Simulation summary

| formula | symmetry | case | functional | remark | E_f [eV] |
|---|---|---|---|---|---|
| ilmenite-type CoMnO3 | - | neutral manganese self-interstitial, vs. pure elements, 40 atoms/cell | r²SCAN+rVV10 | doubtful: it includes the strain energy of another functional's geometry | 0.97 |
| LiLa2FeO6 | R-3 | neutral lithium self-interstitial, vs. pure elements, 40 atoms/cell | r²SCAN+rVV10 | not the ground state; doubtful: it includes the strain energy of another functional's geometry | -0.14 |
| MgSc2Pd4Sn | R-3m | neutral tin monovacancy, vs. pure elements, 32 atoms/cell | GGA-PBEsol | - | 3.03 |
| Ga2PAs | P1 | neutral As-on-P antisite (site 2 of 4), 32-atom cell, from the pure elements | HSE | doubtful: it includes the strain energy of another functional's geometry | 0.13 |
| KBiS2 | P-3m1 | neutral bismuth monovacancy, vs. pure elements, 36 atoms/cell | GGA-PBEsol | doubtful | 4.47 |
| In2Ga3AlAs6 | P2 | neutral As vacancy (next to 2 Ga and 2 In), 24-atom cell, from the pure elements | GGA-PBEsol | doubtful: it relaxed to a cell whose proportions differ from the given one's by over 8% | 2.50 |
| Ga2NAs | Pm | neutral arsenic monovacancy (site 3 of 3), vs. pure elements, 24 atoms/cell | LDA | doubtful: it includes the strain energy of another functional's geometry | 1.70 |
| Ba8Rh3Ag | R-3m | neutral Ba vacancy (next to 3 Rh), 24-atom cell, from the pure elements | r²SCAN+SOC | doubtful: it includes the strain energy of another functional's geometry | 2.76 |
| Mg4Au2Ag3 | P-3m1 | neutral gold monovacancy, vs. pure elements, 36 atoms/cell | r²SCAN+D3(BJ)-ATM+SOC | doubtful: it includes the strain energy of another functional's geometry | 1.78 |
| Zr5AgIn3 | P6_3/mcm | neutral indium-on-silver antisite defect, vs. pure elements, 36 atoms/cell | PET-OMAD-S (machine-learned potential) | - | -0.67 |
| BaLa2Zn3 | P4/mmm | neutral zinc monovacancy (14-fold site), vs. pure elements, 24 atoms/cell | PET-MAD-S 1.6 (machine-learned potential) | - | 1.18 |
| Ti5InGa2 | I4/mcm | neutral Ga vacancy, 32-atom cell, from the pure elements | r²SCAN | - | 2.49 |
| LaIrCu | C2/m | neutral interstitial hydrogen, vs. pure elements, 36 atoms/cell | GGA-PBEsol | - | 0.09 |
| In5Al3P7Sb | Pm | neutral aluminum-on-indium antisite defect (site 2 of 5), vs. pure elements, 32 atoms/cell | PET-OMat-S (machine-learned potential) | - | -0.76 |
| In4PAs2Sb | P-42m | neutral Sb-on-P antisite, 32-atom cell, from the pure elements | LDA | doubtful: it includes the strain energy of another functional's geometry | -0.03 |
| Sn4Ge3Si5 | Pm | neutral Ge vacancy (site 2 of 3), 24-atom cell, from the pure elements | r²SCAN+SOC | doubtful | 1.97 |
| Nb4VC2N3 | Amm2 | neutral N vacancy (site 3 of 3), 50-atom cell, from the pure elements | HSE | doubtful: it includes the strain energy of another functional's geometry | 2.84 |
| Na4TiO4 | P-1 | neutral sodium monovacancy (site 3 of 4), vs. pure elements, 36 atoms/cell | r²SCAN+rVV10 | doubtful: it includes the strain energy of another functional's geometry | 4.45 |
| Ga3Al5Sb8 | R3m | neutral gallium monovacancy (site 3 of 3), vs. pure elements, 48 atoms/cell | GAM | doubtful: it includes the strain energy of another functional's geometry | 1.84 |
| ScIn2AlN4 | P3m1 | neutral In interstitial, 32-atom cell, from the pure elements | LDA | doubtful: it includes the strain energy of another functional's geometry | 5.71 |
| Ba4N2HBr | R-3m | neutral barium monovacancy (3-fold site), vs. pure elements, 32 atoms/cell | r²SCAN+D3(BJ)-ATM | - | 4.08 |
| Zr3Mo3N4 | R32 | neutral interstitial hydrogen, vs. pure elements, 40 atoms/cell | optB88-vdW | doubtful: it includes the strain energy of another functional's geometry | 0.10 |
| La9Co2Sn3 | P-3m1 | neutral lanthanum monovacancy (13-fold site), vs. pure elements, 28 atoms/cell | GGA-PBEsol | - | 1.57 |
| In5GaP5As | P3m1 | neutral indium monovacancy (site 3 of 5), vs. pure elements, 48 atoms/cell | PBEsol+D3(BJ) | doubtful: it includes the strain energy of another functional's geometry | 4.01 |